Calculated properties

compound  symmetry  case  theory  remark  work function φ [eV]
orthorhombic LiCe$_{2}$O$_{3}$H(100) surface  Immm  thickness t = 3.4 Å  BEEF-vdW  -  2.34
CaMgYZn  -  (110) film, about 10 Å thick, with Li for the outermost Ca  r2SCAN  -  3.28
tetragonal lanthanum nickel ruthenium germanide (LaNiRuGe$_{2}$)  I-4m2  (100) facet, thickness t = 12.2 Å  optB88-vdW  -  3.59
Nb2CoNi3  P63/mmc  (10-10) surface, 12.3 Å film  HISS  doubtful  4.25
tetragonal Hf$_{2}$TiNi intermetallic  P4/mmm  (110) facet, thickness t = 6.6 Å  r2SCAN  -  3.92
hexagonal hafnium gold arsenide (Hf$_{6}$AuAs$_{2}$)  P-62m  (10-10) facet, thickness t = 12.8 Å  SOGGA  -  3.93
hexagonal manganese zinc carbide (Mn$_{2}$ZnC)  P6$_{3}$/mmc  (10-10) facet, thickness t = 12.2 Å  HSE06  -  3.47
monoclinic Rb$_{2}$NbF$_{2}$Br$_{4}$(110) surface  C2/m  thickness t = 5.9 Å  PBEsol  doubtful: a missing or small moment may come from starting with too little spin, or none  4.02
LaYIrGa intermetallic  -  (010) surface slab, thickness: approx. 10 Å, indexing: ordered cell, substitution: Sn for outermost Ga  PBEsol  -  3.21
Ag4Zn5  I4/mmm  (100) surface, 12.4 Å film  HSE06  -  4.04
Fe3Ga2  R-3m  (10-11) surface, 13.5 Å film  r2SCAN  -  4.31
tetragonal ScPtIn$_{2}$ intermetallic  I4/mmm  (100) facet, thickness t = 4.5 Å  r2SCAN+SOC  -  4.07
tetragonal Sr$_{4}$AuGa intermetallic  P4/mmm  (110) facet, thickness t = 8.2 Å  r2SCAN  -  2.76
tetragonal WMo$_{2}$Cr intermetallic  P4mm  (110) facet, thickness t = 4.3 Å  r2SCAN+rVV10  -  4.63
tetragonal Y$_{3}$ZnGa$_{2}$ intermetallic  P4/mmm  (110) facet, thickness t = 7.4 Å  HSE12s  doubtful: the cell's symmetry or starting geometry may have kept it from a lower structure  3.65
PdNiTe  Pnma  (010) surface, 9.4 Å film  LDA  -  4.72
niobium molybdenum sulfide (NbMo$_{3}$S$_{8}$)  -  nanosheet  HSE06  -  6.19
monoclinic K$_{2}$N$_{2}$Cl(010) surface  C2/m  thickness t = 10.5 Å  PBEsol  -  1.79
hexagonal ordered ScSe$_{0.5}$S$_{0.5}$(11-20) surface  P6$_{3}$/mmc  thickness t = 9.2 Å  SCAN+rVV10  -  3.01
W$_{2}$Mo intermetallic  -  (101) surface slab, ~12 Å slab cut parallel to {310} of the cubic parent structure, with Cr occupying the outermost W sites  r2SCAN  doubtful  4.17
hexagonal LaRuIn intermetallic  P-62m  (10-10) facet, thickness t = 6.4 Å  HISS  -  2.84
Rh3Si  I4/mcm  (101) surface, 6.5 Å film  rev-vdW-DF2  -  5.24
In2GaTeSe2  -  neutral Ga vacancy (next to 1 In and 3 Te) in a sheet, 36-atom cell  r2SCAN  doubtful  5.60
tetragonal Ti$_{3}$Fe$_{2}$Ga intermetallic  P4/mmm  (101) facet, thickness t = 8.3 Å  r2SCAN+rVV10  -  3.85